First-principles data

MoAs in P63/mmc
functional: MACE-MPA-0 (machine-learned potential)
E_form: -0.20 eV atom⁻¹